{"compound": "NaLiMn4S8", "space_group": "F-43m", "method": "MACE-MPA-0 (machine-learned potential)", "remark": "without LO-TO splitting", "highest optical phonon frequency at Γ [cm⁻¹]": 380}
{"compound": "Cs2LiBiCl6", "space_group": "Fm-3m", "method": "DFT-r2SCAN", "mean atomic volume [A^3/atom]": 29.7}
{"compound": "NaLaZr2O6", "space_group": "Imm2", "system": "under biaxial strain of +3.6% in the (001) plane", "method": "DFT-PBEsol", "energy difference ΔE with respect to the unstrained lattice [meV atom⁻¹]": 24.95, "average in-plane stress (tensile positive) [GPa]": 7.902}
{"compound": "MnSeTe", "space_group": "P21/c", "system": "+2.4% [001] uniaxial strain, lateral dimensions fixed", "method": "PET-OMat-S (machine-learned potential)", "energy difference ΔE with respect to the unstrained lattice [meV atom⁻¹]": 5.369, "uniaxial stress (tension positive) [GPa]": 3.439}
{"compound": "ScSbSTe2", "system": "sheet", "method": "DFT-PBEsol", "remark": "doubtful", "electron affinity χ [eV]": 3.35}
{"compound": "Sr2ZnN2", "space_group": "I4/mmm", "system": "under biaxial strain of -1% in the (100) plane", "method": "DFT-PBEsol", "calculated energy gap [eV]": 0.77}
{"compound": "YScSi2O7", "space_group": "C2", "system": "under biaxial strain of +3.6% in the (001) plane, other dimensions fixed", "method": "DFT-PBEsol", "remark": "without LO-TO splitting", "highest optical phonon frequency at Γ [cm⁻¹]": 986}
{"compound": "WNb2", "space_group": "P-3m1", "system": "under biaxial strain of +1% in the (0001) plane", "method": "PET-OMAD-S (machine-learned potential)", "energy difference ΔE with respect to the unstrained lattice [meV atom⁻¹]": 1.952, "average in-plane stress (tensile positive) [GPa]": 1.897}